monoclinic KV2TeO8 (C2/m) by r2SCAN -> ε″ (interband, 3 eV) 2.6, ε″ (interband, 5 eV) 4.4
BaPdBi (P63/mmc) by r2SCAN+rVV10 -> ε″ (interband, 3 eV) 4.5, ε″ (interband, 5 eV) 5.4
orthorhombic NaAg3Cl6 (Cmmm) by r2SCAN+rVV10 -> ε″ (interband, 3 eV) 0.99, ε″ (interband, 5 eV) 1.3
tetragonal Sc2HfGa (P4/mmm) by r2SCAN -> ε″ (interband, 3 eV) 13, ε″ (interband, 5 eV) 7.8
monoclinic La4RhSe2S (P2/m) by r2SCAN+rVV10 -> ε″ (interband, 3 eV) 7.5, ε″ (interband, 5 eV) 8.1
trigonal NaYCu2Sb2 (P-3m1) by r2SCAN -> ε″ (interband, 3 eV) 12, ε″ (interband, 5 eV) 9.8
hexagonal Pd3B (P6322) by r2SCAN -> ε″ (interband, 3 eV) 9.6, ε″ (interband, 5 eV) 6.7
Y2RhPtSi4 (Amm2) by r2SCAN -> ε″ (interband, 0.5 eV) 42, ε″ (interband, 0.75 eV) 38, ε″ (interband, 1 eV) 25, ε″ (interband, 1.25 eV) 19, ε″ (interband, 1.5 eV) 17, ε″ (interband, 2 eV) 13
triclinic Ti2Ta4Nb5 (P-1) by r2SCAN -> ε″ (interband, 3 eV) 17, ε″ (interband, 5 eV) 19
TiTaGaN (P-6m2) by r2SCAN -> ε″ (interband, 0.5 eV) 24, ε″ (interband, 0.75 eV) 46, ε″ (interband, 1 eV) 39, ε″ (interband, 1.25 eV) 30, ε″ (interband, 1.5 eV) 18, ε″ (interband, 2 eV) 18
tetragonal LaRh5SbP2 (P4/mmm) by r2SCAN -> ε″ (interband, 3 eV) 13, ε″ (interband, 5 eV) 7.3
orthorhombic YbNiGe2 (Immm) by r2SCAN -> ε″ (interband, 3 eV) 12, ε″ (interband, 5 eV) 10
orthorhombic Ca3Zn9Si2 (Immm) by r2SCAN -> ε″ (interband, 0.5 eV) 76, ε″ (interband, 0.75 eV) 54, ε″ (interband, 1 eV) 47, ε″ (interband, 1.25 eV) 37, ε″ (interband, 1.5 eV) 26, ε″ (interband, 2 eV) 22
monoclinic Na2ZnSn3 (Cm) by r2SCAN -> ε″ (interband, 3 eV) 17, ε″ (interband, 5 eV) 4.4
ZrTi2C3 (P-3m1) by r2SCAN -> ε″ (interband, 3 eV) 15, ε″ (interband, 5 eV) 11
cubic MnCo2 (Fd-3m) by r2SCAN -> ε″ (interband, 0.5 eV) 24, ε″ (interband, 0.75 eV) 14, ε″ (interband, 1 eV) 21, ε″ (interband, 1.25 eV) 29, ε″ (interband, 1.5 eV) 26, ε″ (interband, 2 eV) 20
orthorhombic Sc2GeSe (Pmmn) by r2SCAN -> ε″ (interband, 0.5 eV) 12, ε″ (interband, 0.75 eV) 18, ε″ (interband, 1 eV) 17, ε″ (interband, 1.25 eV) 17, ε″ (interband, 1.5 eV) 17, ε″ (interband, 2 eV) 14
tetragonal Ca4AgAu3 (I4/mmm) by r2SCAN -> ε″ (interband, 0.5 eV) 16, ε″ (interband, 0.75 eV) 4.8, ε″ (interband, 1 eV) 3.0, ε″ (interband, 1.25 eV) 2.4, ε″ (interband, 1.5 eV) 3.6, ε″ (interband, 2 eV) 7.4
cubic Pd6Ag2S (Fm-3m) by r2SCAN -> ε″ (interband, 3 eV) 14, ε″ (interband, 5 eV) 5.3
hexagonal Sc (P63/mmc) by r2SCAN -> ε″ (interband, 0.5 eV) 45, ε″ (interband, 0.75 eV) 35, ε″ (interband, 1 eV) 28, ε″ (interband, 1.25 eV) 27, ε″ (interband, 1.5 eV) 22, ε″ (interband, 2 eV) 14
orthorhombic ScNiAl2 (Cmcm) by r2SCAN -> ε″ (interband, 3 eV) 11, ε″ (interband, 5 eV) 11
VGe (P213) by r2SCAN -> ε″ (interband, 0.5 eV) 50, ε″ (interband, 0.75 eV) 36, ε″ (interband, 1 eV) 32, ε″ (interband, 1.25 eV) 28, ε″ (interband, 1.5 eV) 26, ε″ (interband, 2 eV) 18
VFeNi2 (P4/mmm) by r2SCAN -> ε″ (interband, 0.5 eV) 66, ε″ (interband, 0.75 eV) 37, ε″ (interband, 1 eV) 34, ε″ (interband, 1.25 eV) 41, ε″ (interband, 1.5 eV) 44, ε″ (interband, 2 eV) 43
orthorhombic Lu3BC3 (Cmcm) by r2SCAN -> ε″ (interband, 3 eV) 6.8, ε″ (interband, 5 eV) 6.7